InSnTe (space group R-3m) was studied in Boltzmann equation in r2SCAN+rVV10, where its ratio of coherence conductivity κc to total lattice thermal conductivity κL at 300 K (BTE with the r2SCAN functional) equals 0.78 % and its mean relative spectral width of the phonon modes at 300 K from Boltzmann transport theory at the r²SCAN level equals 1.24 %.

Within r2SCAN+rVV10, chalcopyrite ZnSiAs2 (temperature: 100) is found to have a r2SCAN Boltzmann-transport lattice thermal conductivity κl along the best-conducting direction at 100 K of 96.09 W/(m K), a directionally averaged lattice thermal conductivity κl at 100 K for a monoisotopic composition (Peierls–Boltzmann equation, r2SCAN) of 108.79 W/(m K), a proportion of heat-carrying phonon scattering due to four-phonon interactions in an r2SCAN BTE calculation at 100 K of 2.3 %, a phonon MFP at 50% of cumulative κL at 100 K from the Boltzmann transport equation with r2SCAN of 1784.7 nm, a lattice contribution to the thermal conductivity along a at 100 K (Boltzmann transport, r2SCAN functional) of 96.09 W/(m K) and a lattice thermal conductivity along the b axis at 100 K (BTE, r2SCAN) of 96.09 W/(m K).

Ti2(PO4)2(SO4) (space group Pc) was studied in HSE06, where its calculated Eg (direct) equals 4.57 eV.

LiMgBN2 (space group I-4m2) (temperature: 300, mass of: Li, mass: 23.0) was studied in Boltzmann equation in the hybrid HSE06, with Li's mass set to 23, where its κC/(κP + κC) at T = 300 K (phonon BTE, HSE06, mass substitution on one element) equals 0.79 %, its four-phonon scattering fraction for heat-carrying phonons at 300 K (BTE, HSE06, one element's mass changed) equals 12.1 %, its MFP above which phonons carry half of the heat at 300 K (HSE06 Boltzmann transport, mass of one element altered) equals 68.6 nm, its lattice thermal conductivity along the a axis at 300 K from the Boltzmann transport equation using HSE06, with the mass of one element altered equals 26.55 W/(m K), its κph,b (300 K, HSE06 BTE, modified mass for one atomic species) equals 26.55 W/(m K) and its κ_lat,c (300 K, BTE, HSE06, mass substitution on one element) equals 19.26 W/(m K).

Within linear response in PBEsol, FeSi-type TcSi is found to have an electron-phonon coupling parameter λel-ph of 0.48.

Within r2SCAN, Mg2OSe (space group Pmmn) is found to have a r2SCAN Boltzmann-transport lattice thermal conductivity κl along the best-conducting direction at 300 K of 11.10 W/(m K).

Pd5Au (space group Cmmm) was studied in r2SCAN+rVV10 (remark: the magnetic order is undecided), where its largest site-resolved magnetic moment equals 0.26 μ_B, its magnetization equals 0.16 T, its Fermi-level spin polarization magnitude equals 37 % and its energy by which FM order is favored over the best competing order equals 2 meV per magnetic atom.

Within strained cells' stresses (r2SCAN+rVV10), AgMg2GaS4 (space group Pmn21) (temperature: 600, bands: hse06, carriers: holes, doping: 19) is found to have a longitudinal elastic stiffness given to AMSET of 92 GPa.

SrIn2P2 (space group P63/mmc) was studied in r2SCAN+rVV10, where its calculated Eg (direct) equals 0.78 eV.

Within r2SCAN, the (0001) facet of Sc8C3N (space group R-3m) is found to have an E_surf of 1.31 J/m^2.

Within r2SCAN+U, AgFeMo2O8 (space group P2/c) (remark: without LO-TO splitting) is found to have a top zone-centre optical mode of 933 cm-1.

Within r2SCAN, Nd2Co2In (space group P4/mbm) (remark: 4f moments left out) is found to have a magnetization M of 0.00 μB per atom.

Zn2BeO3 (space group Imm2) was studied in HSE06 with spin-orbit coupling where it matters, over all directions, where its CBM effective mass equals 0.34 m_0.

Within HSE06, Rb2NaMnF6 (space group I4/mmm) is found to have a HSE06 birefringence at 193 nm of 0.101 and an index of refraction at λ = 193 nm (HSE06) of 1.60.

Within r2SCAN, DyAl3(BO3)4 (space group R32) is found to have a bulk modulus of 207 GPa.

Within r2SCAN, the (11-20) facet of Zn4TeSe2S (space group R3m) is found to have a valence band maximum below the vacuum level of 5.56 eV.

LaIrCu (space group Pnma) was studied in r2SCAN, where its elastic shear modulus equals 27 GPa and its Young modulus equals 74 GPa.

ZnInAlSe4 (space group I-4) was studied in HSE06, where its calculated Eg (direct) equals 2.43 eV and its calculated band gap with SOC equals 2.29 eV.

Li6UPd12 (space group R-3) was studied in r2SCAN, where its volume equals 14.9 Å³ per atom.

BaCrN2 (space group P4/nmm) was studied in r2SCAN (remark: the magnetic order is undecided), where its magnetization M equals 0.50 μB per atom.

The (10-1) facet of Magnéli phase V5O9 was studied in r2SCAN, where its vacuum work function equals 4.90 eV.

Within r2SCAN+rVV10, from the Fermi surface, Ta2TeSe2 (space group P21/m) is found to have a mean intraband plasma frequency of 1.64 eV.

Within Kwant, on bands from HSE06 with spin-orbit coupling, wurtzite-derived Zn2PN3 (remark: or less, for an indirect gap, without phonons) is found to have a peak tunnelling current density under forward bias of -6 log₁₀ of A/cm² and a reverse tunneling current at VR = 0.3 V of -6 log₁₀ of A/cm².

InSbSe3 (space group P21/m) was studied in r2SCAN's bands fitted to HSE06's (with spin-orbit coupling), where its HSE06+SOC band gap of the bands used equals 0.84 eV.